DFT results

Q: What does r2SCAN+rVV10 give for CuIn2AsSe2 (I-4m2, No. 119)?
A: The E_form is -0.47 eV atom⁻¹.